Calculated properties

triclinic CsRb3Cd4O2Se4 (P1, No. 1) / evGW@r2SCAN / calculated band gap: 2.87 eV
monoclinic In5GaSe6 (Cm, No. 8), -1% (001) biaxial strain / rev-vdW-DF2 / electron band mass: 0.07 mₑ
orthorhombic IrPb (Cmcm, No. 63) / r²SCAN / electronic density of states near the Fermi level (within about 0.4 eV): 0.545 states/eV per atom
trigonal Fr3HCl2 (P-3m1, No. 164) / HSE06 / calculated E_g^dir: 3.970 eV / G_Hill: 5.65 GPa / polycrystalline Young's modulus (Hill): 14.39 GPa / C11: 16.86 GPa / C12: 6.43 GPa / C13: 8.05 GPa
orthorhombic Cd2LaNi (Cmcm, No. 63) / PBEsol / ΔE_f: -0.36 eV/atom
CdNi2Br6 (P-31m) / HLE16 / largest atomic spin magnetic moment: 1.280 μ_B
rhombohedral HgAlBSnO6 (R3, No. 146) / PBEsol / ΔE_f: -1.76 eV/atom
CrFe2Ni9 (P4/mmm) / MEAM (force field) / cell volume per atom: 11.2 Å3/atom